Computed values

According to HSE06 on r²SCAN geometries, InGaZnO4 (space group R3m) doped with 1.4×10²¹ cm⁻³ Sn on 11.1% of the In sites (crystal with Ga and Zn in separate layers, periodic array of neutral dopants, at the undoped r2SCAN lattice, no spin-orbit coupling) (remark: not checked against measurements) has an EF − EC (undoped host with the same number of electrons in jellium) of 1.374 eV.
At the DFT-r2SCAN level, As-doped Si3Ge (P-4m2, 6.25% of Ge sites substituted, 7.5×10²⁰ cm⁻³) (ordered alloy, periodic array of neutral dopants, at the undoped r2SCAN lattice, no spin-orbit coupling) (remark: not checked against measurements; the sampled k-points may miss some valleys) shows an EF − EC (undoped host with the same number of electrons in jellium) of 0.397 eV.